Q: What does LDA+U give for a 2D sheet of CrMoO$_{6}$ (chromium molybdenum oxide) (under an in-plane biaxial strain of -1%)?
A: The mean electron mass is 0.82 m_e.

Q: What does PBE give for SrSnO3 (R-3)?
A: The mean electron mass is 0.35 m_e.

Q: What does r2SCAN give for BaSrZr2O6 (R3m)?
A: The mean electron mass is 0.53 m_e.

Q: What does r²SCAN+D3(BJ) give for In$_{4}$AlGaSe$_{3}$S$_{3}$ (Cm) (remark: doubtful)?
A: The mean electron mass is 0.28 m_e.

Q: What does PBE+U give for HfSi$_{2}$GeO$_{8}$ (Pm)?
A: The mean electron mass is 0.67 m_e.

Task: estimate the PBEsol result for In$_{6}$CrO$_{12}$ (indium chromium oxide) (R-3) (remark: doubtful).
Answer: mean electron mass 1.82 m_e

Q: What does PBEsol+U give for Ba$_{2}$TiSnO$_{6}$ (barium titanium tin oxide) (Amm2) (uniaxially strained by +0.8% along [001])?
A: The mean electron mass is 0.33 m_e.

Q: What does PBEsol give for GaAl3N4 (P-43m) (-1.6% biaxial strain in the (001) plane)?
A: The mean electron mass is 0.42 m_e.

In the lab, MoS2 (P63/mmc) shows an electron mass of 0.85 m_e (approximate, electron-doped surface layer, density of order 1e13 cm-2, ARPES).
Q: What does vdW-DF-cx give for 3R-MoS$_{2}$ (R3m) (remark: doubtful: the differences between the cells may be largely numerical noise or rounding)?
A: The mean electron mass is 0.61 m_e.

Q: What does LDA give for Mg$_{4}$CdZnO$_{6}$ (magnesium cadmium zinc oxide) (P-3m1)?
A: The mean electron mass is 0.35 m_e.

Q: What does LDA give for HfPtS$_{4}$ (hafnium platinum sulfide) (P2/m)?
A: The mean electron mass is 0.43 m_e.

Task: estimate the PBEsol result for InGaAlN$_{3}$ (indium gallium aluminum nitride) (Cc).
Answer: mean electron mass 0.18 m_e

Task: estimate the vdW-DF-C09 result for WMoS$_{2}$Se$_{2}$ (P3m1) ((0001) in-plane biaxial strain of +0.75%).
Answer: mean electron mass 0.58 m_e

Task: estimate the GFN1-xTB (tight binding) result for a 2D sheet of W$_{2}$MoS$_{6}$ (tungsten molybdenum sulfide) (uniaxially strained by +4.8% along a shortest lattice vector).
Answer: mean electron mass 0.48 m_e

Task: estimate the rSCAN result for LiCaHSnO$_{4}$ (P2$_{1}$).
Answer: mean electron mass 0.47 m_e

Task: estimate the TPSS result for orthorhombic MgGeN2 (Pna21).
Answer: mean electron mass 0.23 m_e

Q: What does PBE give for MgZn2Se3 (P3m1)?
A: The mean electron mass is 0.12 m_e.

Task: estimate the PBE result for perovskite KZnF$_{3}$ (Pm-3m) (+2% strain along [001], no Poisson relaxation).
Answer: mean electron mass 0.45 m_e

Q: What does PBE give for Sc2GaAlN4 (C2/m) (remark: doubtful)?
A: The mean electron mass is 0.46 m_e.

Task: estimate the r2SCAN result for Sr$_{3}$Hf$_{2}$SnO$_{9}$ (strontium hafnium tin oxide) (P4/mmm).
Answer: mean electron mass 0.44 m_e

Q: What does revPBE give for ScNbO$_{4}$ (scandium niobium oxide) (P-4m2) (remark: doubtful)?
A: The mean electron mass is 0.64 m_e.

Q: What does PBEsol give for Sc2AlInN4 (Pmm2) (-2.4% biaxial strain in the (001) plane, other dimensions held) (remark: doubtful)?
A: The mean electron mass is 0.52 m_e.

Q: What does PBEsol give for GeSi$_{3}$C$_{3}$Sn (C2) ((001) in-plane biaxial strain of +4.5%) (remark: doubtful: the gap is so narrow that the bands may be inverted)?
A: The mean electron mass is 0.27 m_e.

Task: estimate the r2SCAN result for calcite LuBO$_{3}$ (R-3c) ((0001) in-plane biaxial strain of -2%).
Answer: mean electron mass 0.50 m_e

Q: What does PBE give for SnHfSiO6 (P2)?
A: The mean electron mass is 0.85 m_e.

Q: What does LDA give for ordered GaP$_{0.5}$As$_{0.5}$ (P-4m2)?
A: The mean electron mass is 0.07 m_e.

Task: estimate the r2SCAN result for In3GaAl2N6 (Cm).
Answer: mean electron mass 0.16 m_e

Task: estimate the PBE result for Ba2LaTaO6 (R-3) (-2.25% uniaxial strain along [0001], other dimensions held).
Answer: mean electron mass 0.78 m_e

Q: What does PBE give for Ta$_{2}$O$_{5}$ (tantalum oxide) (Pbam) (under +1.2% shear between [100] and [010])?
A: The mean electron mass is 0.72 m_e.

Q: What does PBE give for beta-BiF$_{3}$ ((001) in-plane biaxial strain of -1.5%) (remark: doubtful)?
A: The mean electron mass is 1.34 m_e.

Task: estimate the PBE result for Zn2SSe (P-4m2) (+1.5% biaxial strain in the (110) plane, other dimensions held).
Answer: mean electron mass 0.12 m_e

Q: What does GLLB-SC give for LiBr (lithium bromide) (Fm-3m) (at the lattice parameters of LiCl)?
A: The mean electron mass is 0.35 m_e.